Simulation summary

compound	symmetry	case	functional	remark	result
NbP4TaW2	P-6m2	-	PBEsol	-	lowest zone-center optical phonon frequency (negative if imaginary) 101.6 1/cm; phonon-induced electrical resistivity parallel to the basal plane at 300 K 17.46 uOhm cm; electron-phonon interaction constant lambda 0.300; electron mean free path at 300 K 8.963 nm
Cu2HfZn	P4/mmm	-	LDA	without LO-TO splitting	ω_max(Γ) 207 1/cm
As3In4N	Cm	-	PBEsol	-	maximum zone-centre vibrational frequency of the computational cell 482.0 1/cm
Ga3Al2N4P	Cm	+2% biaxial strain in the (010) plane	PET-OMat-S (machine-learned potential)	-	average volume per atom 13.1 Å³/atom
C4Mo2TaW	P3m1	-	r2SCAN	-	formation energy from the elements -0.24 eV per atom
C3Ti2Zr2	R-3m	-	r2SCAN	-	formation energy from the elements -0.90 eV per atom
Ag3CrTe4	P-43m	-	LDA	-	lowest zone-center optical phonon frequency (negative if imaginary) 29.09 1/cm
Mg2CdO3	Immm	-	SevenNet-l3i5 (machine-learned potential)	-	average volume per atom 11.1 Å³/atom